Calculated properties

crystal	space group	case	theory	remark	result
Ni3PdGe4	Pm	+1.5% shear strain between [001] and [010]	PBE	-	near-Fermi-level density of states (DOS, window half-width ≈ 0.2 eV) 0.355 states/eV per atom; ΔE vs. the undeformed cell 0.630 meV per atom; shear stress τ 0.899 GPa
β-tungsten monoboride	-	-	optB86b-vdW	-	near-Fermi-level density of states (DOS, window half-width ≈ 0.2 eV) 0.396 states/eV per atom; mean magnitude of the group velocity on the Fermi surface 6.657 10⁵ m/s
V2NbN3	#187	at the lattice parameters of Ta2NbN3	PBE	doubtful	near-Fermi-level density of states (DOS, window half-width ≈ 0.2 eV) 0.164 states/eV per atom
HfTiV2Si4	#6	-	PBEsol	-	near-Fermi-level density of states (DOS, window half-width ≈ 0.2 eV) 0.648 states/eV per atom